Simulation summary

perovskite SrHfO3 with 1 Sr for Hf and 1 O vacancy in 8 formula units, lowest arrangement found, stress-free, space group P1, pseudocubic axes a ≤ b ≤ c; r2SCAN+rVV10 (remark: this method missed its lab check); soft-mode frequency along the a axis: 66 cm^-1; soft-mode frequency along the b axis: 53 cm^-1; soft-mode frequency ω_s in the c direction: 72 cm^-1; fraction of the a-axis ionic permittivity due to the soft mode: 0.12; soft-mode fraction of the ionic dielectric tensor component ε_ion,bb: 0.10; Δε_soft/ε_ion along c: 0.11
CHCHO* dissociation to C₂H₂* + O* at the (10-15) surface of ruthenium; optB88-vdW//rev-vdW-DF2 (remark: the same calculation in rev-vdW-DF2 missed its lab check); activation barrier relative to the adsorbed reactant: 0.62 eV
bare Mo(110), MoCl5 adsorbed on a full inhibitor layer of pyridine (bound by pyridine → C5H4N* + ½ H2; 4.6 per nm²), 1.54 nm² cell; optB88-vdW//r2SCAN+rVV10 (remark: not checked against measurements; the adsorbed precursor is ionized, so this holds only at about one per cell); energy change on adsorption of the intact molecule (negative if bound): -2.28 eV
(101) surface of α-cristobalite SiO₂ with a single-silanol density of 4.9 nm⁻², C atom (in CH4InO; bonded to 3 H and In) of the adsorbed product of the step O-InMe2* + H2O → O-InMe(OH)* + CH4 (earlier: InMe3 binds at O-H and loses Me as CH4), coverage 0.61 × 10¹⁴ cm⁻²; HSE06 ΔSCF on r2SCAN+rVV10 geometries (remark: its lab check passed, but had no case like this; the product may have lower forms); C 1s binding energy (referenced to the vacuum level of the adsorbate-free surface, calibrated to one measured line): 290.23 eV
amorphous GaZnO_x (Ga/Zn = 5/1), Ga atom (bonded to 4 O and 1 H; to 4 O without the defect; 2.04 Å from the defect) at interstitial H (charge -1; as H on metal; nearest metals Ga at 1.5 Å, Ga at 2.0 Å, Ga at 3.2 Å, Zn at 3.3 Å and Ga at 3.6 Å); HSE06 on r2SCAN geometries (remark: such values missed their lab check; a learned potential made the glass; usually not the lowest form at this charge; includes a lasting rearrangement of the glass); C_Q(⁷¹Ga): -20.4 MHz
product complex of the gas-phase reaction WF6 + Si(OH)(CH3)(OSiH3)2 → W(OSi(CH3)(OSiH3)2)F5 + HF, singlet; second reactant: a molecular model of a silanol beside a methyl; surface modeled: a low-k organosilicate; ωB97X-D3(BJ); entropy change from the isolated reactants at 298 K and 1 bar: -163.2 J/(mol K); Hirshfeld charge of the first reactant fragment: -0.09 e
gaseous SCl2⁺, doublet, cation of: sulfur dichloride; ωB97X-D3(BJ); E_ZPE: 0.094 eV
gas-phase reaction WCl4(OiPr)2 → WCl3(OiPr)2 + Cl; a collision-limit estimate on ωB97M-V//PBE0-D3(BJ) (remark: not checked against measurements; the functionals disagree widely); log10 of an upper bound on the high-pressure rate constant in s⁻¹ at 200 °C: -7.8; log10 of an upper bound on the high-pressure rate constant in s⁻¹ at 300 °C: -3.3; log10 of an upper bound on the high-pressure rate constant in s⁻¹ at 400 °C: -0.2